First-principles data

Crystal & Space group & System & Method & Result \\
\hline
InFeMn$_{2}$N & P4/mmm & $\mathrm{V_{In}}$ (q = 0) defect, supercell of 30 atoms & hybrid DFT (HSE06) & electronic density of states near the Fermi level (within about 0.4 eV) 0.325 states/eV per atom; electron spin polarization in an energy window around E$_{F}$ -29.27 %; net spin magnetization integrated over the cell 61.33 μB; maximum local spin moment 3.727 μB \\
intermetallic Au$_{8}$Ga$_{3}$Sn$_{2}$ & C2/m & - & MS1 & electronic density of states near the Fermi level (within about 0.4 eV) 0.302 states/eV per atom \\